DFT results

With r2SCAN+rVV10, we obtain for La2MgNS2 [No. 164] a volume of 20 Å³/atom.